Simulation summary

Crystal	System	Method	Remark	Smallest-magnitude principal value of the ²⁵Mg hyperfine tensor [MHz]	²⁵Mg HFC principal component A$_{ii}$ (middle in magnitude) [MHz]	Magnesium-25 hyperfine interaction along the principal axis of strongest coupling [MHz]
diamond (C)	sulfur-magnesium pair ($\mathrm{S_{C}}$–$\mathrm{Mg_{C}}$), charge -1, spin 1/2, about Cs symmetry, nucleus: Mg with 9 C at 1.80 to 2.34 Å and 1 S at 2.12 Å, part of the defect, 2.12 Å from the atom with the most spin	DFT-HSE06	this charge is never the stable one; probably depends on the cell's size; the isotropic part lacks core polarization	0.14	0.38	0.56
magnesium oxide MgO	vacancy-boron pair ($\mathrm{V_{O}}$–$\mathrm{B_{Mg}}$), charge 0, spin 1/2, about Cs symmetry, nucleus: Mg with 5 O at 2.05 to 2.13 Å and 1 B at 2.48 Å, 2.48 Å from the atom with the most spin, mean of 2 alike	DFT-HSE06	the isotropic part lacks core polarization	-8.37	-8.43	-11.1